Relaxed structures from a DFT study of these cases:
- a Si dangling bond (backed by three Si) with B in place of the Si near the interface of Si2N2O on Si(001)
- a Si dangling bond (backed by three Si) near the interface of Si2N2O on Si(001)

They can include metastable forms and reference structures, such as a clean host or a free molecule. Learned potentials proposed many of the starting structures, and made any amorphous part.

A periodic cell (BH7N50O25Si160), relaxed in r2SCAN:
243
Lattice="11.5491 0 0 0 11.5491 0 -0.0578 0.2343 28.0609" pbc="T T T"
O 7.356 7.512 0.127
N 11.335 0.23 0.163
N 3.504 3.336 0.365
Si 9.515 3.935 0.719
Si 6.541 11.474 0.673
Si 1.389 0.325 0.891
Si 5.106 3.701 0.925
Si 5.875 7.631 0.873
Si 1.191 7.758 0.91
Si 9.721 0.03 0.974
Si 2.075 4.029 1.141
B 10.591 7.73 1.362
Si 9.678 5.993 2.015
Si 1.876 9.779 2.014
Si 5.82 1.805 2.099
Si 9.794 9.472 2.126
Si 5.958 9.638 2.099
Si 9.527 2.033 2.238
Si 5.606 5.707 2.188
Si 1.674 2.084 2.406
Si 1.915 5.997 2.352
Si 7.691 5.829 3.411
Si 3.884 9.743 3.357
Si 3.81 1.913 3.475
Si 7.829 9.58 3.512
Si 7.631 1.98 3.583
Si 11.487 5.799 3.6
Si 0.084 9.707 3.586
Si 11.356 2.035 3.728
Si 3.829 5.934 3.67
Si 3.83 3.884 4.849
Si 7.685 3.944 4.867
Si 7.689 7.699 4.897
Si 0 7.764 4.935
Si 3.869 7.893 4.907
Si 7.712 11.549 4.869
Si 3.82 11.581 4.862
Si 11.487 0.055 4.976
Si 11.459 3.945 5.031
Si 1.921 3.896 6.248
Si 5.75 3.94 6.221
Si 5.763 11.59 6.22
Si 1.911 0.053 6.264
Si 9.535 3.932 6.329
Si 9.604 7.745 6.292
Si 1.937 7.782 6.279
Si 5.775 7.798 6.285
Si 9.571 11.584 6.319
Si 1.91 1.987 7.621
Si 5.766 2 7.572
Si 1.941 5.818 7.606
Si 5.738 5.836 7.622
Si 5.765 9.72 7.649
Si 9.578 1.987 7.651
Si 9.587 5.836 7.684
Si 1.901 9.698 7.651
Si 9.577 9.671 7.678
Si 3.846 2.014 8.961
Si 7.652 2.001 8.997
Si 11.527 1.995 8.982
Si 0.011 5.797 8.976
Si 3.827 5.81 9.003
Si 7.649 5.83 9.02
Si -0.019 9.688 9.014
Si 3.834 9.715 9.011
Si 7.657 9.718 9.046
Si 0.005 7.719 10.316
Si 3.826 7.751 10.321
Si -0.017 0.092 10.356
Si 3.839 0.128 10.353
Si 7.659 0.117 10.399
Si -0.005 3.893 10.388
Si 3.819 3.893 10.399
Si 7.66 3.896 10.402
Si 7.643 7.762 10.352
Si 9.613 7.727 11.631
Si 9.614 0.106 11.721
Si 1.915 0.164 11.714
Si 5.72 7.723 11.702
Si 1.919 7.758 11.687
Si 5.727 0.128 11.766
Si 1.897 3.894 11.804
Si 5.733 3.875 11.782
Si 9.611 3.89 11.755
Si 1.908 9.742 12.948
Si 9.625 9.655 12.943
Si 5.695 9.675 12.981
Si 5.746 5.811 13.108
Si 1.924 5.869 13.107
Si 9.575 5.857 13.053
Si 9.657 1.981 13.175
Si 1.892 1.996 13.256
Si 5.722 2.009 13.252
Si 7.667 9.543 14.202
Si 3.774 9.698 14.337
Si 0.001 9.826 14.276
Si 11.494 5.991 14.384
Si 7.734 1.94 14.527
Si 3.852 5.801 14.506
Si 7.677 5.776 14.466
Si -0.031 2.04 14.688
Si 3.79 1.987 14.706
Si 7.66 11.368 15.592
Si 7.598 7.749 15.732
Si 3.778 7.804 15.72
Si -0.019 7.998 15.665
Si 0.003 4.192 15.848
Si 7.82 3.89 15.905
Si 3.798 11.443 15.908
Si 11.44 11.494 15.94
Si 3.808 4.006 16.086
Si 9.557 8.221 16.908
Si 5.847 10.696 16.897
Si 1.856 7.869 17.083
Si 5.651 8.177 17.066
Si 5.896 3.678 17.23
Si 9.366 11.122 17.167
Si 9.739 4.421 17.321
Si 1.8 4.648 17.327
Si 1.829 11.107 17.259
O 9.286 1.012 18.001
N 1.691 6.307 18.033
N 1.909 9.448 17.984
N 9.101 9.591 18.053
N 6.086 2.2 18.266
H 10.079 3.35 18.283
O 5.321 7.274 18.441
O 1.492 3.511 18.491
Si 9.77 6.583 18.466
N 1.934 0.663 18.605
N 6.305 4.701 18.631
Si 6.156 0.501 18.727
N 8.26 7.155 19.097
Si 1.729 2.209 19.418
Si 5.502 5.985 19.435
Si 8.851 1.467 19.485
Si 6.642 3.27 19.509
Si 8.298 8.851 19.48
N 11.023 7.047 19.646
N 4.859 11.217 19.608
Si 3.317 0.348 19.715
Si 1.119 6.558 19.689
Si 1.659 9.457 19.689
N 7.5 0.485 19.876
H 7.919 6.676 19.926
O 6.815 9.39 19.935
N 3.374 2.058 19.964
N 8.242 3.025 19.971
N 4.108 5.144 20.011
O 0.079 9.659 20.026
N 2.108 7.915 20.349
O 10.125 1.175 20.443
N 2.521 10.632 20.612
Si 4.118 3.417 20.669
Si 10.845 8.406 20.719
O 5.711 3.124 20.85
N 1.342 5.318 20.793
O 6.266 6.479 20.849
Si 5.512 10.016 20.754
N 0.809 2.489 20.934
N 9.227 8.793 20.945
Si 3 5.477 21.262
N 4.726 8.597 21.445
Si 7.495 0.344 21.593
Si 10.847 2.073 21.59
Si 8.434 3.275 21.688
O 10.047 3.503 21.786
Si 1.342 3.899 21.785
Si 3.075 8.136 21.822
N 3.058 3.878 21.886
N 6.028 11.144 21.991
H 7.697 4.45 22.137
Si 5.906 7.46 22.124
O -0.024 8.2 22.185
Si 2.421 10.783 22.287
N 8.716 10.986 22.338
N 8.038 1.779 22.492
N 3.056 6.588 22.536
Si 8.683 9.303 22.484
O 3.611 0.193 22.717
N 7.166 8.489 22.752
O 1.073 11.434 22.841
N 2.595 9.267 23.006
Si 5.13 0.334 23.22
N 10.752 1.431 23.214
Si 9.138 0.724 23.41
N 5.167 2.046 23.392
H 6.047 2.544 23.425
N 0.794 4.246 23.429
N 5.38 6.412 23.503
H 6.787 8.83 23.637
Si 11.091 8.077 23.742
Si 0.815 1.097 23.889
O 7.952 6.104 23.923
N 10.527 6.501 23.937
N 9.728 9.129 23.918
N 2.201 2.135 23.967
Si 3.768 5.993 24.022
Si 3.871 2.62 24.31
Si 11.298 5.089 24.403
N 3.487 4.33 24.456
Si 6.525 5.976 24.645
Si 1.88 3.691 24.681
Si 2.174 9.367 24.66
N 0.86 8.22 24.845
N 5.399 11.359 24.816
Si 9.222 5.976 24.87
H 1.753 10.704 24.945
N 8.523 11.57 24.907
N 9.854 4.366 25.027
H 5.229 10.409 25.12
O 6.547 4.463 25.228
Si 9.209 10.04 25.285
N 3.183 6.802 25.439
O 0.562 0.726 25.45
N 0.675 5.505 25.845
O 6.453 7.095 25.833
O 3.398 9.313 25.797
Si 1.476 6.979 25.872
N 4.132 2.082 25.976
Si 5.416 0.973 26.074
O 8.083 9.207 26.13
N 6.864 1.953 26.158
N 9.789 1.742 26.328
N 1.635 3.23 26.345
O 8.982 6.75 26.293
O 10.417 10.49 26.289
Si 8.257 0.977 26.375
Si 9.756 3.436 26.45
Si 10.978 0.483 26.542
Si 6.876 3.624 26.606
Si 7.716 7.723 26.636
Si 3.479 7.953 26.703
Si 2.946 2.432 27.153
Si 0.801 4.416 27.254
N 8.37 3.9 27.372
N 1.889 7.663 27.409
O 5.45 11.646 27.456
O 5.779 4.239 27.579
N 10.793 3.98 27.691
O 2.42 1.006 27.793
O 4.663 8.002 27.767
N 8.148 0.267 28.006

A periodic cell (BH7N50O25Si160), relaxed in HSE06:
243
Lattice="11.5491 0 0 0 11.5491 0 -0.0578 0.2343 28.0609" pbc="T T T"
O 7.339 7.52 0.116
N 11.336 0.222 0.16
N 3.508 3.325 0.377
Si 9.527 3.934 0.73
Si 6.548 11.486 0.675
Si 1.387 0.32 0.891
Si 5.105 3.692 0.946
Si 5.864 7.633 0.867
Si 1.193 7.749 0.915
Si 9.725 0.031 0.97
Si 2.081 4.02 1.145
B 10.594 7.728 1.383
Si 9.679 5.986 2.031
Si 1.871 9.775 2.019
Si 5.825 1.802 2.119
Si 9.796 9.48 2.136
Si 5.957 9.642 2.096
Si 9.534 2.03 2.242
Si 5.603 5.711 2.194
Si 1.676 2.077 2.408
Si 1.915 5.991 2.357
Si 7.688 5.829 3.418
Si 3.883 9.742 3.358
Si 3.809 1.908 3.481
Si 7.827 9.579 3.514
Si 7.639 1.98 3.592
Si 11.489 5.795 3.607
Si 0.083 9.705 3.594
Si 11.36 2.033 3.734
Si 3.828 5.934 3.677
Si 3.83 3.881 4.851
Si 7.686 3.945 4.873
Si 7.688 7.7 4.901
Si 0 7.762 4.939
Si 3.867 7.895 4.91
Si 7.714 11.547 4.873
Si 3.819 11.577 4.868
Si 11.489 0.053 4.983
Si 11.461 3.942 5.038
Si 5.749 3.938 6.223
Si 5.764 11.588 6.222
Si 1.91 0.051 6.27
Si 1.923 3.894 6.252
Si 9.536 3.932 6.335
Si 9.603 7.744 6.295
Si 1.936 7.781 6.283
Si 5.774 7.797 6.289
Si 9.571 11.582 6.323
Si 1.91 1.985 7.625
Si 5.765 1.998 7.575
Si 1.941 5.817 7.609
Si 5.737 5.834 7.624
Si 9.577 1.985 7.654
Si 9.586 5.836 7.687
Si 1.9 9.696 7.655
Si 5.764 9.718 7.652
Si 9.577 9.669 7.681
Si 3.846 2.013 8.963
Si 7.65 1.999 8.999
Si 11.526 1.994 8.984
Si 0.011 5.795 8.978
Si 3.826 5.809 9.006
Si 7.647 5.829 9.022
Si 3.832 9.714 9.013
Si 7.656 9.717 9.048
Si 11.529 9.687 9.017
Si 0.004 7.717 10.317
Si 3.824 7.75 10.321
Si -0.019 0.091 10.358
Si 3.837 0.127 10.354
Si 7.657 0.116 10.4
Si -0.007 3.892 10.39
Si 3.817 3.892 10.4
Si 7.658 3.894 10.404
Si 7.642 7.761 10.353
Si 9.612 7.725 11.631
Si 9.611 0.104 11.722
Si 1.913 0.162 11.715
Si 5.717 7.725 11.702
Si 1.917 7.755 11.688
Si 5.724 0.128 11.767
Si 1.894 3.892 11.805
Si 5.73 3.875 11.783
Si 9.609 3.888 11.756
Si 1.906 9.74 12.948
Si 9.624 9.653 12.943
Si 5.691 9.676 12.982
Si 5.741 5.814 13.105
Si 1.921 5.867 13.107
Si 9.572 5.856 13.053
Si 9.654 1.979 13.176
Si 1.887 1.993 13.256
Si 5.717 2.008 13.252
Si 7.665 9.544 14.2
Si 3.77 9.695 14.338
Si 0 9.825 14.276
Si 11.492 5.991 14.385
Si 7.73 1.941 14.525
Si 3.849 5.8 14.504
Si 7.671 5.779 14.46
Si 3.786 1.982 14.705
Si 11.515 2.037 14.689
Si 7.654 11.367 15.591
Si 3.771 7.802 15.721
Si 7.593 7.753 15.727
Si -0.025 7.998 15.667
Si -0.003 4.19 15.847
Si 7.81 3.896 15.898
Si 3.793 11.437 15.909
Si 11.437 11.489 15.943
Si 3.803 4.002 16.08
Si 9.548 8.228 16.908
Si 5.843 10.688 16.897
Si 1.849 7.865 17.088
Si 5.648 8.172 17.061
Si 5.891 3.669 17.231
Si 9.36 11.121 17.165
Si 9.726 4.431 17.309
Si 1.796 4.644 17.326
Si 1.828 11.099 17.267
O 9.283 1.003 18.007
N 1.687 6.303 18.032
N 1.906 9.442 17.988
N 9.098 9.593 18.047
N 6.082 2.194 18.263
H 10.045 3.359 18.272
O 5.325 7.258 18.428
O 1.497 3.496 18.481
Si 9.768 6.59 18.461
N 1.939 0.654 18.613
N 6.298 4.688 18.63
Si 6.152 0.497 18.728
N 8.261 7.163 19.093
Si 1.731 2.205 19.421
Si 5.498 5.976 19.43
Si 8.844 1.461 19.487
Si 6.636 3.259 19.509
Si 8.3 8.857 19.475
N 11.022 7.044 19.641
N 4.859 11.214 19.608
Si 3.317 0.341 19.72
Si 1.118 6.554 19.687
Si 1.662 9.451 19.694
N 7.492 0.485 19.878
H 7.907 6.685 19.915
O 6.818 9.396 19.935
N 3.37 2.051 19.971
N 8.239 3.019 19.967
N 4.106 5.135 20.009
O 0.086 9.651 20.037
N 2.109 7.906 20.349
O 10.118 1.174 20.444
N 2.531 10.621 20.619
Si 4.115 3.416 20.667
Si 10.845 8.399 20.717
O 5.706 3.118 20.847
N 1.345 5.313 20.79
O 6.257 6.478 20.841
Si 5.516 10.02 20.757
N 0.806 2.49 20.93
N 9.23 8.801 20.937
Si 2.999 5.475 21.257
N 4.728 8.6 21.445
Si 7.491 0.344 21.593
Si 10.843 2.071 21.587
Si 8.433 3.265 21.68
O 10.043 3.497 21.78
Si 1.342 3.894 21.787
Si 3.077 8.136 21.816
N 3.058 3.879 21.885
N 6.024 11.148 21.995
H 7.698 4.44 22.132
Si 5.902 7.457 22.118
O -0.041 8.177 22.185
Si 2.423 10.777 22.295
N 8.708 10.984 22.341
N 8.04 1.774 22.488
N 3.069 6.588 22.526
Si 8.681 9.3 22.477
N 7.167 8.481 22.742
O 3.612 11.724 22.744
O 1.082 11.444 22.838
N 2.583 9.256 23.005
Si 5.132 0.334 23.231
N 10.752 1.427 23.208
Si 9.14 0.722 23.405
N 5.16 2.045 23.4
H 6.035 2.547 23.421
N 0.788 4.246 23.426
N 5.381 6.412 23.501
H 6.792 8.818 23.628
Si 11.08 8.069 23.742
Si 0.815 1.102 23.886
O 7.951 6.09 23.927
N 9.724 9.129 23.912
N 2.192 2.148 23.969
Si 3.768 5.994 24.016
N 10.519 6.497 23.958
Si 3.86 2.622 24.311
Si 11.293 5.083 24.404
N 3.482 4.335 24.455
Si 6.524 5.986 24.649
Si 1.874 3.707 24.69
Si 2.159 9.353 24.658
N 0.85 8.206 24.843
N 5.413 11.367 24.826
Si 9.215 5.969 24.883
H 1.718 10.687 24.932
N 8.533 11.58 24.907
N 9.856 4.367 25.041
H 5.226 10.424 25.137
O 6.546 4.487 25.263
Si 9.211 10.046 25.279
O 0.559 0.722 25.443
N 3.178 6.81 25.43
N 0.7 5.479 25.831
O 6.451 7.123 25.815
O 3.375 9.314 25.802
Si 1.475 6.969 25.865
N 4.131 2.086 25.976
Si 5.425 0.99 26.074
O 8.095 9.211 26.128
N 6.875 1.964 26.16
N 9.795 1.745 26.334
O 8.964 6.746 26.298
O 10.417 10.493 26.284
Si 8.264 0.982 26.378
N 1.641 3.222 26.351
Si 10.979 0.482 26.538
Si 9.762 3.437 26.462
Si 6.886 3.629 26.623
Si 7.709 7.733 26.63
Si 3.465 7.954 26.701
Si 2.949 2.427 27.16
Si 0.811 4.406 27.256
N 8.382 3.898 27.388
N 1.877 7.649 27.407
O 5.457 11.673 27.462
O 5.796 4.222 27.612
N 10.801 3.987 27.698
O 2.42 1.004 27.8
O 4.646 7.996 27.768
N 8.152 0.274 28.008

A periodic cell (BH7N50O25Si160, charge -1, net moment 1 μB), relaxed in HSE06:
243
Lattice="11.5491 0 0 0 11.5491 0 -0.0578 0.2343 28.0609" pbc="T T T"
O 7.321 7.512 0.115
N 11.338 0.224 0.166
N 3.509 3.315 0.388
Si 9.513 3.965 0.739
Si 6.548 11.484 0.679
Si 1.389 0.301 0.903
Si 5.853 7.634 0.873
Si 1.119 7.737 0.915
Si 9.717 0.017 0.989
Si 5.105 3.692 0.953
Si 2.084 4.016 1.162
B 10.609 7.729 1.311
Si 9.713 6.025 2.002
Si 1.855 9.754 2.017
Si 5.83 1.802 2.124
Si 9.826 9.455 2.096
Si 5.963 9.64 2.105
Si 9.547 2.037 2.228
Si 5.607 5.711 2.202
Si 1.671 2.067 2.411
Si 1.905 5.997 2.35
Si 3.874 9.738 3.35
Si 7.718 5.831 3.395
Si 3.809 1.905 3.482
Si 7.861 9.577 3.491
Si 7.657 1.98 3.586
Si 11.473 5.771 3.589
Si 0.059 9.714 3.582
Si 11.359 2.027 3.743
Si 3.818 5.927 3.671
Si 3.837 3.88 4.854
Si 7.701 3.951 4.86
Si 7.696 7.7 4.887
Si -0.009 7.751 4.904
Si 3.865 7.89 4.905
Si 7.73 11.541 4.86
Si 3.824 11.572 4.866
Si 11.507 0.048 4.987
Si 11.484 3.938 5.038
Si 5.764 3.936 6.215
Si 5.777 11.586 6.211
Si 1.921 0.056 6.276
Si 1.934 3.882 6.261
Si 9.551 3.927 6.326
Si 9.611 7.741 6.283
Si 1.923 7.779 6.264
Si 5.78 7.796 6.275
Si 9.583 11.583 6.319
Si 1.928 1.982 7.635
Si 5.776 1.996 7.569
Si 1.944 5.818 7.6
Si 5.744 5.835 7.616
Si 1.904 9.691 7.646
Si 5.77 9.716 7.643
Si 9.582 1.985 7.651
Si 9.591 5.834 7.678
Si 9.581 9.666 7.672
Si -0.015 1.993 8.981
Si 3.861 2.011 8.967
Si 7.658 1.998 8.998
Si 0.015 5.794 8.971
Si 3.831 5.81 8.998
Si 7.653 5.827 9.016
Si -0.016 9.685 9.01
Si 3.837 9.712 9.005
Si 7.662 9.715 9.042
Si 0.008 7.716 10.312
Si 3.83 7.75 10.317
Si 7.646 7.759 10.348
Si -0.015 0.089 10.354
Si 3.845 0.122 10.353
Si 7.661 0.113 10.398
Si -0.002 3.891 10.386
Si 3.824 3.894 10.398
Si 7.662 3.895 10.401
Si 9.616 7.725 11.628
Si 9.616 0.103 11.72
Si 1.918 0.161 11.712
Si 5.722 7.724 11.699
Si 1.922 7.755 11.683
Si 5.73 0.124 11.767
Si 1.9 3.892 11.802
Si 5.735 3.877 11.783
Si 9.614 3.888 11.754
Si 1.909 9.739 12.946
Si 9.627 9.652 12.943
Si 5.696 9.674 12.983
Si 5.745 5.815 13.106
Si 1.924 5.868 13.105
Si 9.576 5.857 13.051
Si 5.72 2.008 13.249
Si 9.657 1.979 13.173
Si 1.891 1.993 13.254
Si 7.669 9.544 14.201
Si 3.773 9.695 14.338
Si 0.003 9.825 14.277
Si 11.495 5.992 14.384
Si 7.732 1.942 14.524
Si 3.851 5.802 14.504
Si 7.675 5.78 14.461
Si -0.031 2.037 14.688
Si 3.789 1.983 14.704
Si 7.655 11.368 15.592
Si 3.771 7.803 15.723
Si 7.595 7.753 15.729
Si -0.024 7.999 15.669
Si -0.001 4.192 15.847
Si 7.811 3.896 15.898
Si 3.794 11.437 15.91
Si 11.439 11.489 15.944
Si 3.804 4.004 16.08
Si 9.548 8.229 16.911
Si 5.844 10.69 16.899
Si 1.849 7.867 17.092
Si 5.649 8.172 17.062
Si 5.891 3.671 17.232
Si 9.36 11.122 17.167
Si 9.727 4.433 17.309
Si 1.796 4.646 17.328
Si 1.829 11.101 17.27
O 9.282 1.003 18.01
N 1.686 6.304 18.036
N 1.905 9.444 17.993
N 9.096 9.595 18.051
N 6.081 2.195 18.263
H 10.046 3.361 18.274
O 5.325 7.257 18.428
O 1.498 3.496 18.48
Si 9.768 6.592 18.465
N 1.938 0.655 18.616
N 6.298 4.689 18.632
Si 6.15 0.497 18.732
N 8.26 7.165 19.096
Si 1.73 2.207 19.424
Si 5.497 5.977 19.434
Si 8.843 1.46 19.491
Si 6.636 3.259 19.509
Si 8.298 8.86 19.481
N 11.021 7.043 19.645
N 4.855 11.215 19.611
Si 3.314 0.342 19.727
Si 1.118 6.554 19.693
Si 1.659 9.453 19.699
N 7.489 0.486 19.881
H 7.905 6.687 19.916
O 6.816 9.399 19.941
N 3.37 2.053 19.973
N 8.238 3.019 19.966
N 4.107 5.135 20.012
O 0.082 9.65 20.039
O 10.118 1.175 20.445
N 2.106 7.909 20.353
N 2.525 10.624 20.625
Si 4.116 3.416 20.672
Si 10.842 8.398 20.722
O 5.707 3.118 20.846
N 1.347 5.309 20.789
O 6.256 6.484 20.841
Si 5.514 10.024 20.766
N 0.804 2.49 20.93
N 9.227 8.803 20.941
Si 2.999 5.476 21.261
N 4.724 8.604 21.448
Si 7.488 0.347 21.6
Si 10.843 2.071 21.592
Si 8.43 3.265 21.682
O 10.039 3.498 21.776
Si 1.345 3.89 21.794
Si 3.073 8.14 21.824
N 3.061 3.88 21.888
N 6.019 11.156 22
H 7.695 4.443 22.126
Si 5.898 7.459 22.124
O -0.046 8.175 22.188
Si 2.417 10.782 22.304
N 8.707 10.987 22.341
N 8.037 1.776 22.49
N 3.067 6.59 22.527
Si 8.68 9.304 22.484
N 7.166 8.482 22.746
O 3.608 11.734 22.737
O 1.081 11.46 22.843
N 2.577 9.26 23.011
Si 5.124 0.347 23.236
N 10.747 1.43 23.21
Si 9.136 0.724 23.414
N 5.143 2.058 23.402
N 0.78 4.242 23.416
H 6.02 2.554 23.458
N 5.378 6.415 23.5
Si 11.072 8.064 23.748
H 6.81 8.787 23.651
Si 0.812 1.116 23.898
O 7.944 6.08 23.918
N 9.722 9.132 23.914
N 2.178 2.171 23.978
Si 3.766 6.002 24.024
N 10.51 6.493 23.957
Si 3.841 2.631 24.324
Si 11.282 5.075 24.391
N 3.472 4.346 24.465
Si 1.858 3.74 24.724
Si 6.521 5.991 24.652
Si 2.144 9.346 24.669
N 0.844 8.188 24.841
N 5.404 11.374 24.827
Si 9.205 5.96 24.881
H 1.68 10.674 24.928
N 8.525 11.582 24.909
N 9.851 4.361 25.036
H 5.226 10.428 25.135
O 6.532 4.493 25.263
Si 9.211 10.05 25.287
O 0.558 0.728 25.45
N 3.181 6.826 25.426
N 0.743 5.433 25.792
O 6.455 7.138 25.804
O 3.352 9.323 25.817
Si 1.477 6.954 25.867
N 4.124 2.087 25.981
Si 5.421 0.995 26.08
N 6.869 1.969 26.149
O 8.098 9.209 26.13
N 9.794 1.748 26.331
O 8.953 6.735 26.29
O 10.422 10.502 26.275
Si 8.26 0.989 26.385
N 1.639 3.203 26.372
Si 9.757 3.44 26.469
Si 10.98 0.489 26.552
Si 6.881 3.632 26.623
Si 7.714 7.733 26.64
Si 3.446 7.959 26.718
Si 2.947 2.414 27.178
Si 0.811 4.395 27.272
N 8.374 3.9 27.381
N 1.866 7.628 27.41
O 5.454 11.677 27.465
O 5.787 4.219 27.611
N 10.79 4.009 27.694
O 2.428 0.987 27.812
O 4.639 8.004 27.769
N 8.144 0.282 28.004

A periodic cell (BH7N50O25Si160, charge -2), relaxed in HSE06:
243
Lattice="11.5491 0 0 0 11.5491 0 -0.0578 0.2343 28.0609" pbc="T T T"
O 7.313 7.51 0.11
N 11.334 0.22 0.169
N 3.508 3.306 0.386
Si 9.499 3.974 0.745
Si 6.547 11.484 0.684
Si 1.385 0.294 0.91
Si 5.846 7.635 0.876
Si 1.101 7.734 0.923
Si 9.709 0.016 1.001
Si 5.102 3.689 0.954
Si 2.088 4.011 1.171
B 10.634 7.723 1.366
Si 9.718 6.039 1.995
Si 1.851 9.747 2.011
Si 5.83 1.801 2.128
Si 9.826 9.443 2.088
Si 5.96 9.641 2.106
Si 9.558 2.042 2.225
Si 5.606 5.709 2.199
Si 1.905 6 2.342
Si 1.664 2.064 2.412
Si 3.869 9.735 3.343
Si 7.722 5.835 3.383
Si 3.805 1.907 3.482
Si 7.866 9.58 3.484
Si 7.664 1.98 3.582
Si 11.471 5.784 3.573
Si 0.055 9.701 3.571
Si 11.358 2.022 3.748
Si 3.814 5.925 3.665
Si 3.837 3.882 4.855
Si 7.705 3.955 4.851
Si -0.01 7.747 4.899
Si 7.697 7.701 4.883
Si 3.864 7.888 4.903
Si 7.734 11.541 4.856
Si 3.825 11.569 4.865
Si 11.509 0.041 4.988
Si 11.493 3.941 5.03
Si 5.769 3.935 6.211
Si 5.78 11.587 6.208
Si 1.924 0.056 6.278
Si 1.935 3.88 6.263
Si 9.558 3.929 6.317
Si 9.612 7.742 6.283
Si 1.921 7.779 6.263
Si 5.781 7.796 6.272
Si 9.587 11.585 6.318
Si 1.937 1.981 7.633
Si 5.782 1.995 7.566
Si 9.586 1.987 7.644
Si 1.946 5.819 7.596
Si 5.747 5.835 7.611
Si 1.91 9.69 7.642
Si 5.77 9.716 7.638
Si 9.591 5.834 7.671
Si 9.58 9.666 7.667
Si -0.011 1.993 8.974
Si 3.867 2.01 8.967
Si 7.663 1.998 8.997
Si 0.016 5.795 8.965
Si 3.833 5.809 8.994
Si 7.657 5.825 9.011
Si -0.014 9.687 9.002
Si 3.84 9.713 9.002
Si 7.663 9.716 9.037
Si -0.011 0.09 10.35
Si 0.01 7.719 10.308
Si 3.835 7.75 10.314
Si 7.649 7.759 10.344
Si 3.851 0.122 10.353
Si 7.664 0.112 10.396
Si 0.002 3.892 10.383
Si 3.828 3.894 10.398
Si 7.665 3.895 10.401
Si 9.619 7.726 11.625
Si 9.62 0.102 11.716
Si 1.921 0.164 11.708
Si 9.618 3.887 11.75
Si 5.726 7.724 11.696
Si 1.924 7.757 11.679
Si 5.735 0.124 11.765
Si 1.902 3.894 11.797
Si 5.738 3.879 11.78
Si 1.913 9.741 12.943
Si 9.63 9.653 12.941
Si 9.58 5.856 13.048
Si 5.701 9.674 12.981
Si 5.749 5.815 13.104
Si 1.927 5.869 13.101
Si 1.894 1.994 13.25
Si 5.723 2.008 13.246
Si 9.66 1.979 13.169
Si 7.673 9.545 14.203
Si 3.777 9.696 14.336
Si 0.007 9.825 14.274
Si 11.499 5.992 14.382
Si 7.734 1.943 14.523
Si 3.854 5.804 14.503
Si 7.679 5.781 14.46
Si -0.029 2.038 14.686
Si 3.791 1.984 14.703
Si 7.657 11.371 15.591
Si 3.774 7.805 15.722
Si 7.599 7.753 15.728
Si -0.021 7.999 15.667
Si 0.002 4.191 15.846
Si 7.814 3.897 15.897
Si 3.796 11.439 15.909
Si 11.441 11.49 15.942
Si 3.806 4.006 16.077
Si 9.552 8.232 16.909
Si 5.845 10.689 16.897
Si 1.851 7.868 17.089
Si 5.652 8.174 17.06
Si 5.893 3.67 17.227
Si 9.361 11.123 17.164
Si 9.728 4.437 17.306
Si 1.799 4.648 17.325
Si 1.831 11.102 17.267
O 9.283 1.002 18.013
N 1.687 6.306 18.037
N 1.906 9.445 17.995
N 9.096 9.597 18.053
N 6.079 2.194 18.263
H 10.044 3.37 18.277
O 5.326 7.258 18.428
O 1.503 3.498 18.481
Si 9.767 6.596 18.463
N 1.939 0.655 18.617
N 6.298 4.689 18.631
Si 6.149 0.496 18.73
N 8.26 7.167 19.098
Si 1.731 2.208 19.423
Si 5.498 5.977 19.432
Si 8.842 1.459 19.492
Si 6.634 3.258 19.507
Si 8.297 8.862 19.48
N 11.02 7.044 19.647
N 4.854 11.215 19.612
Si 3.312 0.342 19.729
Si 1.118 6.554 19.692
Si 1.659 9.454 19.699
N 7.487 0.486 19.882
H 7.906 6.689 19.92
O 6.816 9.4 19.947
N 3.37 2.053 19.976
N 8.236 3.018 19.966
N 4.108 5.136 20.011
O 0.082 9.651 20.041
O 10.117 1.176 20.447
N 2.105 7.91 20.353
N 2.523 10.624 20.628
Si 4.116 3.416 20.673
Si 10.842 8.399 20.723
O 5.707 3.118 20.846
N 1.348 5.309 20.787
O 6.254 6.485 20.84
Si 5.512 10.027 20.768
N 0.803 2.491 20.927
N 9.227 8.807 20.94
Si 2.999 5.477 21.26
N 4.723 8.606 21.45
Si 7.485 0.349 21.601
Si 10.842 2.074 21.592
Si 8.427 3.265 21.681
O 10.036 3.499 21.774
Si 1.346 3.89 21.795
Si 3.071 8.142 21.825
N 3.062 3.882 21.889
N 6.015 11.16 22.001
H 7.693 4.443 22.124
Si 5.897 7.46 22.124
O 11.5 8.173 22.189
Si 2.412 10.783 22.307
N 8.705 10.989 22.34
N 8.034 1.777 22.49
N 3.066 6.592 22.525
Si 8.679 9.306 22.483
N 7.169 8.477 22.746
O 3.604 11.734 22.739
O 1.079 11.467 22.845
N 2.571 9.26 23.013
Si 5.119 0.351 23.239
N 10.743 1.433 23.21
Si 9.134 0.725 23.416
N 5.13 2.062 23.402
N 0.777 4.243 23.409
H 6.006 2.559 23.473
N 5.376 6.414 23.496
Si 11.068 8.061 23.75
H 6.828 8.756 23.666
Si 0.808 1.122 23.903
O 7.941 6.072 23.914
N 9.72 9.133 23.912
N 2.167 2.182 23.981
Si 3.764 6.003 24.024
N 10.504 6.491 23.956
Si 3.826 2.632 24.329
Si 11.277 5.071 24.383
N 3.466 4.351 24.468
Si 6.518 5.988 24.65
Si 1.846 3.758 24.741
Si 2.135 9.34 24.672
N 0.84 8.178 24.84
N 5.4 11.374 24.827
Si 9.2 5.955 24.88
H 1.656 10.664 24.925
N 8.522 11.582 24.907
N 9.849 4.358 25.032
H 5.227 10.428 25.134
O 6.522 4.49 25.258
Si 9.208 10.052 25.287
N 3.182 6.834 25.42
O 0.553 0.725 25.45
N 0.766 5.409 25.771
O 6.455 7.139 25.796
O 3.339 9.328 25.82
Si 1.479 6.945 25.867
N 4.116 2.082 25.98
Si 5.417 0.995 26.083
N 6.865 1.968 26.139
O 8.093 9.207 26.122
N 9.793 1.748 26.327
O 8.949 6.734 26.286
O 10.42 10.502 26.27
Si 8.258 0.992 26.387
N 1.632 3.191 26.379
Si 9.753 3.44 26.47
Si 10.977 0.488 26.559
Si 6.876 3.629 26.62
Si 7.711 7.732 26.64
Si 3.438 7.962 26.723
Si 2.942 2.404 27.184
Si 0.81 4.386 27.284
N 8.368 3.899 27.371
N 1.862 7.617 27.409
O 5.453 11.679 27.465
O 5.779 4.212 27.606
N 10.781 4.023 27.69
O 2.424 0.977 27.813
O 4.64 8.01 27.76
N 8.14 0.286 28
